Calculated properties

Calculations on Hg₂CuBS₄ in I4̄, No. 82 with r2SCAN+SOC (remark: The undoped crystal's own electrons and holes change the coefficient by 10 μV/K or more up to 10¹⁹ per cm³ at 600 K and up to 10²⁰ at 900 K, and the second set's often at heavier doping and lower temperature too. Those values, of which some even have their sign reversed, hang on the gap, and on giving electrons and holes the same relaxation time. r2SCAN usually makes a gap too narrow. HSE06 gives these bands a gap of 1.27 eV) yield an undoped Seebeck coefficient at 300 K in the density-of-states scattering model of -716 μV K⁻¹, an undoped Seebeck coefficient at 600 K in the density-of-states scattering model of -335 μV K⁻¹ and an undoped Seebeck coefficient at 900 K in the density-of-states scattering model of -206 μV K⁻¹. With r2SCAN+U and HSE06, we obtain for V₃TiO₉ in Cc, No. 9 a stiffness matrix element C44 of 19.3 GPa, a stiffness matrix element C55 of 41.5 GPa, a stiffness matrix element C66 of 40.3 GPa, a stiffness matrix element C15 of -8.3 GPa, a stiffness matrix element C25 of 5.0 GPa and a stiffness matrix element C35 of 10.9 GPa. With r2SCAN+rVV10, we obtain for IO₂F in P2₁2₁2₁, No. 19 a heat of formation of -0.75 eV/atom. With r2SCAN and r2SCAN+rVV10, we obtain for BaBi2F12 in P1 (remark: signs depend on the cell's orientation) an electrooptic constant r61 of 1.54 pm/V, an electrooptic constant r42 of -1.01 pm/V, an electrooptic constant r53 of 1.00 pm/V, an electrooptic constant r22 of -0.88 pm/V, an electrooptic constant r21 of 0.86 pm/V and an electrooptic constant r63 of -0.84 pm/V.